{"compound": "tetragonal O2Sc2Te", "space_group": "I4/mmm", "method": "DFT-PBE", "formation enthalpy [eV atom⁻¹]": -2.74}
{"compound": "orthorhombic HfSi2V", "space_group": "Pmmm", "method": "DFT-PBE", "formation enthalpy [eV atom⁻¹]": -0.31}
{"compound": "trigonal C6NbSi5", "space_group": "P3m1", "method": "MACE-MPA-0 (machine-learned potential)", "formation enthalpy [eV atom⁻¹]": -0.17}
{"compound": "monoclinic zirconium orthosilicate", "space_group": "P2_1", "experiment": "ZrSiO4 (phase not stated): formation enthalpy = -2033.4 kJ/mol (298 K)", "method": "DFT-PBE", "formation enthalpy [eV atom⁻¹]": -3.03}
{"compound": "tetragonal CoNiSi4", "space_group": "P4/mmm", "method": "DFT-PBE", "formation enthalpy [eV atom⁻¹]": -0.45}
{"compound": "rhombohedral S4SeZn5", "space_group": "R3m", "method": "r2SCAN+D4", "formation enthalpy [eV atom⁻¹]": -0.99}
{"compound": "α-BiBO", "method": "LAK", "remark": "doubtful: it includes the strain energy of another functional's geometry", "formation enthalpy [eV atom⁻¹]": -2.33}
{"compound": "orthorhombic AlIn2Sb3", "space_group": "Imm2", "method": "DFT-PBEsol", "formation enthalpy [eV atom⁻¹]": -0.09}